DFT results

Task: estimate the r2SCAN meta-GGA result for NaLiPaS3 in P2_1/m.
Answer: ΔE_hull 30 meV atom⁻¹, cohesion energy 4.69 eV per atom, ρ_calc 4.37 g/cm³ and energy of formation including the spin-orbit interaction -1.707 eV per atom